Computed values

Compound & Case & Functional & Remark & Result \\
\hline
Cl atom transfer from adsorbed SiClI to the Si-terminated TaSi$_2$(10$\bar{1}$2) surface, leaving SiI* & - & harmonic transition-state theory on optB88-vdW//rev-vdW-DF2 & the same calculation in rev-vdW-DF2 missed its lab check on barriers & log10 of the forward rate constant in s⁻¹ at 200 °C 8.7; log10 of the forward rate constant in s⁻¹ at 300 °C 9.4; log10 of the forward rate constant in s⁻¹ at 400 °C 9.9; log10 of the reverse rate coefficient in s⁻¹ per surface site at 300 °C, for unit coverages of the reacting species 3.9 \\
Si(CH$_3$)$_3$(OC(CH$_3$)(CHC(CH$_3$)(O)))* → acac* + Si(CH$_3$)$_3$* on Ru(0001) & acac: acetylacetonate & harmonic transition-state theory on optB88-vdW//rev-vdW-DF2 & the same calculation in rev-vdW-DF2 missed its lab check on barriers & log10 of the forward rate constant in s⁻¹ at 200 °C 0.1; log10 of the forward rate constant in s⁻¹ at 300 °C 2.1; log10 of the forward rate constant in s⁻¹ at 400 °C 3.5; log10 of the reverse rate coefficient in s⁻¹ per surface site at 300 °C, for unit coverages of the reacting species 3.4; reactive sticking coefficient at 300 °C (log10) 0.0 \\
reaction MoH2Cp2* → MoH2(Cp)* + (Cp)* on Mo(110) precovered with 4.6 NH per nm² & supercell area of 1.75 nm² & harmonic transition-state theory on optB88-vdW//rev-vdW-DF2 & the same calculation in rev-vdW-DF2 missed its lab check on clean surfaces' barriers; may be too fast, as any rise to the separated fragments isn't counted & log10 of the forward rate constant in s⁻¹ at 200 °C 10.4; log10 of the forward rate constant in s⁻¹ at 300 °C 10.9; log10 of the forward rate constant in s⁻¹ at 400 °C 11.2; base-10 logarithm of the reaction probability per incident gas molecule at 300 °C, if not blocked by the layer 0.0 \\
conversion of one adsorbed C$_2$H$_2$ to 2 adsorbed CH species on the rhodium (111) surface precovered by CO at an areal density of 6.0 per nm² & supercell area of 1.01 nm² & harmonic transition-state theory on r2SCAN+rVV10//rev-vdW-DF2 & the same calculation in rev-vdW-DF2 missed its lab check on clean surfaces' barriers; the slab's lower magnetic state isn't used & log10 of the forward rate constant in s⁻¹ at 200 °C 5.9; log10 of the forward rate constant in s⁻¹ at 300 °C 7.1; log10 of the forward rate constant in s⁻¹ at 400 °C 8.0; log10 of the reverse rate coefficient in s⁻¹ per surface site at 300 °C, for unit coverages of the reacting species 2.9 \\
splitting of chemisorbed SiHI$_2$ into adsorbed SiI$_2$ and a hydrogen adatom on Si-terminated MoSi$_2$(112) with the tetragonal structure & - & harmonic transition-state theory on r2SCAN+rVV10//rev-vdW-DF2 & the same calculation in rev-vdW-DF2 missed its lab check on barriers & log10 of the forward rate constant in s⁻¹ at 200 °C 6.1; log10 of the forward rate constant in s⁻¹ at 300 °C 7.2; log10 of the forward rate constant in s⁻¹ at 400 °C 8.0 \\
step Si$_2$H$_6$* + F* → SiH$_3$SiH$_2$* + HF* on Ir(111) with a preadsorbed F coverage of 7.8 nm⁻² & supercell area of 1.03 nm² & harmonic transition-state theory on RPBE//rev-vdW-DF2 & an adsorbed state may be short-lived; only a state on top of the layer, and a chemisorbed one may have been missed; it may split as it lands; only an estimate, as no saddle converged; may be too fast, as any rise to the separated fragments isn't counted; a reactant or product has no intact minimum & log10 of the forward rate constant in s⁻¹ at 200 °C, per site at unit coverages 11.3; log10 of the forward rate constant in s⁻¹ at 300 °C, per site at unit coverages 11.3; log10 of the forward rate constant in s⁻¹ at 400 °C, per site at unit coverages 11.3 \\
CH$_2$OH* dissociation to CHOH* + H* on Ni-terminated δ-Ni$_2$Si(100) (cell axes ordered b < a < c) & - & harmonic transition-state theory on optB88-vdW//rev-vdW-DF2 & the same calculation in rev-vdW-DF2 missed its lab check on barriers & log10 of the forward rate constant in s⁻¹ at 200 °C 7.9; log10 of the forward rate constant in s⁻¹ at 300 °C 8.9; log10 of the forward rate constant in s⁻¹ at 400 °C 9.6; log10 of the reverse rate coefficient in s⁻¹ per surface site at 300 °C, for unit coverages of the reacting species 10.2 \\
H atom transfer from adsorbed SiH$_2$ to the Si-terminated NbSi$_2$(10$\bar{1}$2) surface, leaving SiH* & - & harmonic transition-state theory on RPBE//rev-vdW-DF2 & - & log10 of the forward rate constant in s⁻¹ at 200 °C 12.7; log10 of the forward rate constant in s⁻¹ at 300 °C 12.8; log10 of the forward rate constant in s⁻¹ at 400 °C 12.8; log10 of the reverse rate coefficient in s⁻¹ per surface site at 300 °C, for unit coverages of the reacting species 10.0 \\
reaction cyclo[CCHCHCHCH]* → cyclo[CCCHCHCH]* + H* on Al-terminated γ-TiAl(110) & - & harmonic transition-state theory on RPBE//rev-vdW-DF2 & - & log10 of the forward rate constant in s⁻¹ at 200 °C 12.8; log10 of the forward rate constant in s⁻¹ at 300 °C 12.9; log10 of the forward rate constant in s⁻¹ at 400 °C 13.0; log10 of the reverse rate coefficient in s⁻¹ per surface site at 300 °C, for unit coverages of the reacting species 3.1 \\
the reaction WO2* → WO* + O* on Si-terminated tetragonal WSi2(112) & - & harmonic transition-state theory on optB88-vdW//rev-vdW-DF2 & the same calculation in rev-vdW-DF2 missed its lab check on barriers; the surface itself rearranges & log10 of the forward rate constant in s⁻¹ at 200 °C -1.0; log10 of the forward rate constant in s⁻¹ at 300 °C 1.6; log10 of the forward rate constant in s⁻¹ at 400 °C 3.4; log10 of the reverse rate coefficient in s⁻¹ per surface site at 300 °C, for unit coverages of the reacting species 2.9 \\
splitting of Co(CH$_2$CCH$_2$)(CO)* into co-products Co(CH$_2$CCH$_2$)* and CO* on the (0001) face of cobalt & - & harmonic transition-state theory on rev-vdW-DF2 & this method missed its lab check on barriers & log10 of the forward rate constant in s⁻¹ at 200 °C 8.0; log10 of the forward rate constant in s⁻¹ at 300 °C 9.0; log10 of the forward rate constant in s⁻¹ at 400 °C 9.6; log10 of the reverse rate coefficient in s⁻¹ per surface site at 300 °C, for unit coverages of the reacting species 10.9 \\
IrCl(CO)$_3$* → Ir(CO)$_3$* + Cl* step on the Si-terminated IrSi(011) slab (axes b < a < c) & - & harmonic transition-state theory on RPBE//rev-vdW-DF2 & it probably has a faster way to split & log10 of the forward rate constant in s⁻¹ at 200 °C 5.6; log10 of the forward rate constant in s⁻¹ at 300 °C 6.6; log10 of the forward rate constant in s⁻¹ at 400 °C 7.3; log10 of the reverse rate coefficient in s⁻¹ per surface site at 300 °C, for unit coverages of the reacting species 0.9; reactive sticking coefficient at 300 °C (log10) 0.0 \\